Simulation summary

Q: What does HSE06 on r2SCAN+rVV10 geometries give for the antipolar Pbca phase of Hf<sub>0.5</sub>Zr<sub>0.5</sub>O<sub>2</sub> with Mg and Ta substituted on 6.25% and 12.5% of the cation sites, respectively (0 GPa, Hf<sub>13</sub>Zr<sub>13</sub>Ta<sub>4</sub>Mg<sub>2</sub>O<sub>64</sub> quasirandom supercell, single configuration) (remark: not checked against measurements)?
A: The theoretical band gap (counting any defect levels) is 4.8 eV.

Q: What does HSE06 on r2SCAN+rVV10 geometries give for Mg-doped rocksalt AlN with 18.8% cation substitution and charge-compensating vacancies on 6.25% of the nitrogen sites (0 GPa, Al<sub>39</sub>Mg<sub>9</sub>N<sub>45</sub> quasirandom supercell, single configuration) (remark: this method missed its lab check)?
A: The theoretical band gap (counting any defect levels) is 2.8 eV.